Calculated properties

With G0W0@HSE06 with spin-orbit coupling, we obtain for PbO2 (P42/nmc) an inversion energy by G0W0 (negative if inverted) of 0.92 eV, a margin of the class by G0W0 of 0.92 eV and a lasting inversion energy by G0W0 of 0.92 eV. Calculations on trigonal MgCd₂As₂ (P3̄m1) with G0W0@HSE06 with spin-orbit coupling yield an inversion energy by G0W0 (negative if inverted) of 0.62 eV, a margin of the class by G0W0 of 0.62 eV and a lasting inversion energy by G0W0 of 0.62 eV. Calculations on tetragonal KIrSi (P4/nmm) with G0W0@HSE06 with spin-orbit coupling yield an inversion energy by G0W0 (negative if inverted) of -0.44 eV, a margin of the class by G0W0 of 0.35 eV and a lasting inversion energy by G0W0 of -0.35 eV. With G0W0@HSE06 with spin-orbit coupling, we obtain for tetragonal Cs₂PtI₂Cl₄ (I4/mmm) an inversion energy by G0W0 (negative if inverted) of 1.02 eV and a margin of the class by G0W0 of 1.02 eV. Calculations on Rh2Se3 (Pbcn) with G0W0@HSE06 with spin-orbit coupling yield an inversion energy by G0W0 (negative if inverted) of 0.70 eV and a margin of the class by G0W0 of 0.70 eV. With G0W0@HSE06 with spin-orbit coupling, we obtain for tetragonal ZnSnSb₂ (P4̄m2) an inversion energy by G0W0 (negative if inverted) of 0.29 eV and a margin of the class by G0W0 of 0.29 eV. With G0W0@HSE06 with spin-orbit coupling, we obtain for BaMg5Bi4 (P-3m1) an inversion energy by G0W0 (negative if inverted) of 0.35 eV, a margin of the class by G0W0 of 0.35 eV and a lasting inversion energy by G0W0 of 0.35 eV.